Computed values

| Crystal | Symmetry | System | Functional | Result |
|---|---|---|---|---|
| VCuAl | P4/nmm, No. 129 | -1% isotropic strain within the (100) plane | BEEF-vdW | average volume per atom 13.5 A^3/atom |
| NaLaNi6O8 | R-3, No. 148 | - | r2SCAN | highest spin moment of any atom 0.090 μ_B |